Computed values

We ran r²SCAN on a Zn atom (bonded to 4 O; 3.92 Å from the defect) at an O vacancy (charge +2; the missing O was bonded to 1 In and 2 Ga; nearest metals Ga at 2.1 Å, In at 2.4 Å, Ga at 2.5 Å, Ga at 3.2 Å and Ga at 3.4 Å) in amorphous In-Ga-Zn oxide (In:Ga:Zn = 1:2:1) (remark: not checked against measurements; a learned potential made the glass; without the cell's charged background, about 0.2 eV higher per unit of positive charge; with the core hole its sign may differ) and found that its initial-state Zn 1s binding energy relative to the average for zinc in the defect-free film is 0.47 eV and its change in the atom's initial-state Zn 1s binding energy on introducing the defect is 0.02 eV.
When the Ru_n cluster (n = 2) on a clean wurtzite ZnO(10-10) slab (lowest-energy 2D structure, lying flat) is calculated with r2SCAN+rVV10, the r_min(Ru-Ru) within the cluster is 2.16 Å, the nearest-neighbor distance to a surface O atom is 2.03 Å, the sum of the Bader charges of the cluster atoms is 0.42 e, the m_s of the cluster (Hirshfeld, net) is 3.8 μ_B and the cluster–support adhesion energy, E_adh (gas-phase cluster fixed in the adsorbed geometry as reference, positive for binding) is 4.06 eV.
We ran r²SCAN on substitutional Ag on the Ga site (Ag_Ga) in hexagonal gallium nitride and found that its QTAIM charge of the Ag atom with the defect in the +1 charge state is 0.79 e, its QTAIM charge of the Ag atom with the defect in the 0 charge state is 0.70 e and its QTAIM charge of the Ag atom with the defect in the -2 charge state is 0.38 e.
When a free pair of neutral aluminum and arsenic atoms (lowest state found, referenced to the free atoms) is calculated with scalar-relativistic CCSD(T) (remark: not checked against measurements), the interaction potential at an internuclear distance of 0.2 Å is 8196.4 eV, the interaction potential at an internuclear distance of 0.25 Å is 5140.9 eV, the interaction potential at an internuclear distance of 0.3 Å is 3361.1 eV, the interaction potential at an internuclear distance of 0.35 Å is 2272.2 eV, the interaction potential at an internuclear distance of 0.4 Å is 1591.1 eV and the interaction potential at an internuclear distance of 0.45 Å is 1154.2 eV.
We ran transition-state theory on optB88-vdW//r2SCAN+rVV10 on the reaction [C6H5O]* + MoO2Cl2 → Cl* + [C6H5O]MoO2Cl at a full inhibitor layer of phenol (bound by phenol + OH* → C6H5O* + H2O; 3.6 per nm²), less one molecule per cell, on amorphous Al2O3 with 7.2 OH per nm² (1.11 nm² cell, gas at 10 Pa) (remark: not checked against measurements; from a constrained structure, not a true saddle; one patch of a glass that a learned potential made; the slab has a lower form; the top may be a constrained point on the way into the layer; with estimated vibrations) and found that its lg(k/s⁻¹) for the reaction starting from the adsorbed state, 400 °C is 4.7.
When an O atom (bonded to 5 Zn at 2.02 to 2.30 Å) in amorphous Ga-Zn oxide (Ga:Zn = 1:5) (defect-free, quenched sample 1) is calculated with r2SCAN with semicore states (remark: such values missed their lab check; a learned potential made the glass), the ¹⁷O quadrupole coupling constant (C_Q) is -1.67 MHz.
We ran r2SCAN on HSE06 geometries on the Ni interstitial (Niᵢ) in baddeleyite-type hafnium oxide (charge -1, spin 1/2, about C1 symmetry, nucleus: O with 1 Ni at 1.94 Å and 3 Hf at 2.07 to 2.15 Å, 1.94 Å from the atom with the most spin) (remark: this charge is never the stable one; in a test radical the isotropic part was over 25% off the all-electron value) and found that its a_iso(¹⁷O) is -32.6 MHz and its anisotropic ¹⁷O hyperfine coupling constant b (A∥ = a + 2b) is -12.0 MHz.
We ran r2SCAN+rVV10 on Ruddlesden-Popper-type Sr₃Hf₂O₇ ((001) film at +2% biaxial strain, space group Cmc21) (remark: not checked against measurements) and found that its normalised weight w_O at the valence band edge is 0.95, its Hf-projected weight of the conduction band edge is 0.82, its Sr-projected weight of the conduction band edge is 0.13 and its O-projected weight of the conduction band edge is 0.05.
When the gas-phase dissociation GeCl2(thf) → GeCl(thf) + Cl (thf: tetrahydrofuran) is calculated with B2GP-PLYP-D3(BJ)//ωB97X-D3(BJ) (remark: not checked against measurements), the ΔE_diss(0 K) is 4.12 eV.
When the loss of F from Al(N(CH₃)₂)F* to form Al(N(CH₃)₂)* and F* on the mixed Al/Rh termination of RhAl(110) is calculated with RPBE//rev-vdW-DF2 (remark: this method puts whole depositions too far uphill), the energy of reaction with all species adsorbed separately is 0.69 eV.
When gaseous SiHClI2 (name: chlorodiiodosilane) is calculated with ωB97M-V//ωB97X-D3(BJ), the positive-ion energy change on relaxing from the neutral's geometry (ion undergoes rearrangement) is -0.48 eV.
When As on Si's site next to interstitial C in diamond cubic Si (space group Fd-3m) (charge 0, spin 1/2, about Cs symmetry, nucleus: Si with 4 Si at 2.35 to 2.36 Å, 3.32 Å from the atom with the most spin, mean of 2 alike) is calculated with PBEsol on HSE06 geometries (remark: sensitive to the k-mesh; the isotropic part lacks core polarization), the A_iso(²⁹Si) is -21.6 MHz and the anisotropic ²⁹Si hyperfine constant b (A∥ = a + 2b) is -4.02 MHz.
When Mo-site Nb in free-standing MoSi₂N₄ single layer is calculated with r2SCAN+rVV10 (remark: not checked against measurements), the charge-neutral formation energy with respect to bcc niobium and bcc molybdenum is -0.32 eV.
We ran r2SCAN + Boltzmann transport (3- and 4-phonon and isotope scattering) on B3 aluminum phosphide (remark: only informally compared with measurements) and found that its κ_lat at 300 K with boundary scattering (L = 20 nm) is 14.5 W/(m K), its κ_lat at 300 K with boundary scattering (L = 100 nm) is 37.4 W/(m K) and its κ_lat at 300 K with boundary scattering (L = 1000 nm) is 76.1 W/(m K).
We ran ωB97M-V//ωB97X-D3(BJ) on the gas-phase ion-pair formation e⁻ + Re(OH) → Re⁺ + OH⁻ + e⁻ (remark: not checked against measurements; unsure, as CCSD(T) disagrees; includes a large, rough spin-orbit shift) and found that its 0 K thermochemical threshold energy is 9.80 eV.
When RhCl(CO)₂ + N₂H₄ → Rh(NH₂)₂Cl(CO)₂ (gas phase, oxidative addition) is calculated with transition-state theory with Eckart tunneling on CCSD(T)//ωB97X-D3(BJ) (remark: the same calculation in ωB97M-V missed its lab check on rates; spin-contaminated; may be far slower at low pressure; the pair may be trapped as a complex; its basis overbinds saddles with such heavy atoms, so the barrier is probably too low), the common logarithm of the high-pressure limiting rate coefficient in cm³ molecule⁻¹ s⁻¹ at 100 °C is -19.8, the common logarithm of the high-pressure limiting rate coefficient in cm³ molecule⁻¹ s⁻¹ at 200 °C is -18.7, the common logarithm of the high-pressure limiting rate coefficient in cm³ molecule⁻¹ s⁻¹ at 300 °C is -17.9 and the common logarithm of the high-pressure limiting rate coefficient in cm³ molecule⁻¹ s⁻¹ at 400 °C is -17.3.
When the Langmuir–Hinshelwood step MoO₂I₂* + AlH₂* → AlH₂I* + MoO₂I* on Mo(110) is calculated with harmonic transition-state theory on r2SCAN+rVV10//rev-vdW-DF2 (remark: the same calculation in rev-vdW-DF2 missed its lab check on barriers; no saddle, and the path may rise further), the common logarithm of the rate constant of the forward reaction in s⁻¹ per site, at 200 °C and unit coverages is -1.1, the common logarithm of the rate constant of the forward reaction in s⁻¹ per site, at 300 °C and unit coverages is 1.2 and the common logarithm of the rate constant of the forward reaction in s⁻¹ per site, at 400 °C and unit coverages is 2.8.
When an H atom (of a hydroxyl; nearest O at 0.982 and 1.85 Å; its O has Zn at 2.06 Å (which has 4 O), In at 2.23 Å (6 O), In at 2.28 Å (5 O)) at interstitial H (charge +1; as a hydroxyl; nearest metals In at 2.4 Å, Zn at 2.5 Å, In at 2.6 Å, Zn at 2.9 Å and In at 3.2 Å) in amorphous indium-zinc oxide (5:1 In:Zn) is calculated with LAK on r2SCAN geometries (remark: such values missed their lab check, which had only other elements; a learned potential made the glass), the ²H C_Q is 0.246 MHz and the η (EFG) is 0.06.
When polar orthorhombic (Pca21) HfO2 with Si on 3.12% of the cation sites and uncompensated vacancies on 3.12% of the O sites (stress-free, one quasi-random Hf31SiO62 cell, single domain, axis 1 the long one and 3 along the polarization as counted from fluorite) is calculated with r²SCAN (remark: not checked against measurements), the stiffness matrix element C44 is 91 GPa, the stiffness matrix element C55 is 86 GPa and the stiffness matrix element C66 is 120 GPa.
We ran r²SCAN on interstitially incorporated Si in amorphous Ti₄₂C₁₇N₄₁ (relaxed from the largest voids, site-averaged) (remark: this method missed its lab check; a learned potential made the glass; some hops don't start from their lowest state; single hops understate the barrier to diffusion) and found that its migration barrier of the lowest-energy single hop, relative to its starting site is 1.03 eV and its saddle-point solution energy of the lowest-barrier hop vs. bulk Si is 1.43 eV.
We ran ωB97X-D3(BJ) on gaseous Zn(NHMe)2⁺ (doublet, cation of: bis(methylamido)zinc) and found that its shortest central atom–ligand distance d(Zn–N) is 1.769 Å, its max. central atom-ligand distance d(Zn-N) is 1.872 Å and its angle between two Zn–N bonds is 179 degrees.
We ran r2SCAN on r2SCAN+rVV10 geometries on a surface Si atom (bonded to 4 Ni and Si, and to F of the adsorbate; 0.1 Å above the adsorbate-free surface's top heavy atom; one of 3 alike) beside reacted ClF3 (split into Cl (on Si) and 3 × F (on Si)) on bare NiSi(010), in the setting Pnma, whose b is the shortest axis (coverage 0.89 per nm²) (remark: the thin slab distorts; the surface is metastable, as it has a lower form; other products may be lower) and found that its ground-state Bader charge of Si is 1.08 e and its QTAIM charge of Si in the presence of the core hole, including the hole's charge is 0.43 e.
When F-doped amorphous Ga-Zn-O (one F_O, Ga:Zn = 1:2) (O site originally coordinated by four Zn atoms at 1.90, 1.92, 1.95 and 2.04 Å) is calculated with r²SCAN (remark: a learned potential made the glass; not checked against measurements; one site in one model; the ion has left its site, so it's more like an interstitial near a neutral vacancy), the transition level (+/-) below E_c is -0.56 eV.
When the reaction RhCl2* + CO(g) → RhCl2(CO)* at the added Rh atom (originally bonded to 3 Rh) on Rh(111) with a single adatom (1.55 nm² surface cell) is calculated with RPBE//r2SCAN+rVV10 (remark: not checked against measurements; a state may be metastable; its electronic state is in doubt; r2SCAN+rVV10's magnetism here may be an artefact), the ligand uptake energy (negative = exothermic) is -1.28 eV.
We ran RPBE on r2SCAN geometries on Y on Ru's site at the top of the slip by 1/3[-12-10] on (10-10) in ruthenium (space group P6₃/mmc) (remark: not checked against measurements; the reference site may not be converged) and found that its E_seg at the site nearest the fault plane, negative for binding is -1.304 eV.
When substitutional Cd on the Si site (Cd_Si) in 4H-silicon carbide (4H, Si(h) site, q = -2) is calculated with HSE06 (remark: from a small supercell, whose images affect the defect strongly), the d(Cd–C) for the 3 closest C atoms is 2.13 Å, the radial force constant k_r between Cd and each of its 3 nearest C neighbours is 10.0 eV/Å², the d(Cd–C) for the 4th nearest C atom is 2.15 Å and the Cd–C stretching force constant for the 4th nearest C atom is 9.2 eV/Å².
When interstitial H next to interstitial O in monoclinic ZrO2 (space group P21/c) (charge 0, spin 1/2, about C1 symmetry, nucleus: Zr with 8 O at 2.06 to 2.36 Å, 4.26 Å from the atom with the most spin) is calculated with PBEsol on HSE06 geometries (remark: this charge is never the stable one; the isotropic part is numerically unsure by about 3 MHz; the isotropic part lacks core polarization), the ⁹¹Zr isotropic hyperfine coupling constant is -4.90 MHz.
We ran r2SCAN+rVV10//rev-vdW-DF2 on the reaction vtms* → Si(CH3)3* + CH2CH* on Al-terminated θ-CuAl2(001) (vtms: vinyltrimethylsilane, SiC5H12) (remark: the same calculation in rev-vdW-DF2 missed its lab check) and found that its transition-state energy relative to the adsorbed reactant is 1.30 eV and its saddle-point energy with respect to the gaseous reactant is -0.40 eV.
We ran scalar-relativistic Hartree-Fock on a free pair of neutral potassium atoms (lowest state found, referenced to the free atoms) (remark: not checked against measurements) and found that its interaction potential at an internuclear distance of 0.2 Å is 7134.5 eV, its interaction potential at an internuclear distance of 0.25 Å is 4594.1 eV, its interaction potential at an internuclear distance of 0.3 Å is 3098.0 eV, its interaction potential at an internuclear distance of 0.35 Å is 2129.1 eV, its interaction potential at an internuclear distance of 0.4 Å is 1518.0 eV and its interaction potential at an internuclear distance of 0.45 Å is 1120.7 eV.
When the N vacancy (V_N) in c-boron nitride (most favourable atomic arrangement for each defect charge) is calculated with r²SCAN (remark: not checked against measurements), the acceptor level (0/-) above E_v is 4.14 eV, the pressure coefficient of the energy separation from the VBM up to the (0/-1) level is 2 meV/GPa and the pressure coefficient of the depth of the (0/-1) charge transition level below the conduction band edge is 2 meV/GPa.
We ran LDA on wurtzite-type Al₀.₇₅Sc₀.₂₅N with gallium substituted on 8.33% of the cation sites ((0001) epitaxial film, -1% biaxial strain, alloy modeled by one Al₃₂Sc₁₂Ga₄N₄₈ SQS, polarization reversal of 48 formula units along the lowest path found without constraints) (remark: not checked against measurements) and found that its polarisation switching barrier is 86.4 meV per formula unit.
We ran PBEsol on a single Al adatom at an A-type step on Al(111) with Si in every other edge site (remark: the same calculation in r2SCAN+rVV10 missed its lab check on barriers; the adatom is metastable, as it's lower once it enters or rearranges the surface; the added element's arrangement is assumed) and found that its E_d on the upper terrace (hop mechanism) is 0.053 eV, its step-edge diffusion barrier (hopping along the step's foot) is 0.436 eV, its step-down diffusion barrier via the hopping mechanism, relative to the upper-edge site is 0.359 eV, its excess energy of the hop-down transition state over the terrace-hop transition state is 0.131 eV, its interlayer diffusion barrier by the exchange (push-out) mechanism, from the upper step edge is 0.013 eV and its ES barrier for descent by exchange, E_saddle(step) − E_saddle(terrace) is -0.214 eV.